DFT results

BaZrHf2O7 (C2), on the lattice of BaZrTi2O7 | mBJ | theoretical bandgap energy: 5.9 eV
Al₄InP₂Sb₃ (#44), +1.5% uniaxial strain along [001] | revPBE0 | theoretical bandgap energy: 2.1 eV
C7H8N2O2 (P-1) | HSE06+D3(BJ) | theoretical bandgap energy: 3.5 eV
Heusler Mn2VAl (Fm-3m) | DFT (PBEsol) (remark: doubtful) | theoretical bandgap energy: 0.0 eV
TiVNbN₃ (#156), on the lattice of TiVCrN3 | SCAN | theoretical bandgap energy: 0.0 eV
AgAuIn₂Te₄ (#82) | r²SCAN0 | theoretical bandgap energy: 1.2 eV
CrRu₂Rh₆ (#12), +1.2% biaxial strain in the (001) plane | HSE06 hybrid DFT | theoretical bandgap energy: 0.0 eV
Au3CuIn2 (P3m1) | HISS | theoretical bandgap energy: 0.0 eV
NaCaIrH₆ (#129), +1.6% biaxial strain in the (001) plane, other dimensions held | DD-RSH-CAM | theoretical bandgap energy: 5.9 eV
AlIn₂Se₃ (#1), +1.2% uniaxial strain along [010] | GW (G0W0@r²SCAN) | theoretical bandgap energy: 2.0 eV
LiIn₅S₄Se₄ (#111), -1% uniaxial strain along [110] | r2SCAN meta-GGA | theoretical bandgap energy: 1.6 eV
chalcopyrite-type zinc tin antimonide, +1.6% uniaxial strain along [110] | HISS | theoretical bandgap energy: 0.8 eV [lab value: unstrained ZnSnSb2 (chalcopyrite, I-42d): band gap = 0.4 eV (298 K)]
YC2 (C2/m) | HSE06 hybrid DFT | theoretical bandgap energy: 0.0 eV [lab value: YC2 (CaC2 type (C11a), body-centred tetragonal, I4/mmm): band gap = 0 eV (a metal, no gap)]
AuSn₄InSb₄ (#3), at 1.5 GPa | HSE06 hybrid DFT | theoretical bandgap energy: 0.0 eV
Ti₃MoCo₂Si₃ (#38), +2% biaxial strain in the (001) plane | mBEEF | theoretical bandgap energy: 0.0 eV
Zn₅HgSe₃Te₃ (#156), +2.25% shear strain between [11-20] and [1-100] | B3LYP | theoretical bandgap energy: 1.4 eV
PdF2-type NiF2 (Pa-3), spins parallel | evGW0@r²SCAN | theoretical bandgap energy: 7.0 eV [lab value: NiF2 (P42/mnm): band gap = 9.0 eV]
Hf₂TaSe₆ (#148) | rev-vdW-DF2 | theoretical bandgap energy: 0.0 eV
Tl2FeF5 (P4/mmm) | HSE06 hybrid DFT | theoretical bandgap energy: 4.2 eV
CdTiN2 (P3m1), on the lattice of ZnTiN2 | DD-r²SCANH | theoretical bandgap energy: 2.3 eV
Ba3CaTe2Se2 (Cmmm) | DFT-LDA | theoretical bandgap energy: 1.5 eV
C2H6Hg2O6S2 (C2/c) | HSEsol+SOC | theoretical bandgap energy: 4.3 eV
AgAu4AlSn2 (Pmm2), on the lattice of AgAu4InSn2 | DFT (PBEsol) | theoretical bandgap energy: 0.0 eV
ZnSnS (P3m1), on the lattice of HgSnS | DFT (PBEsol) | theoretical bandgap energy: 0.0 eV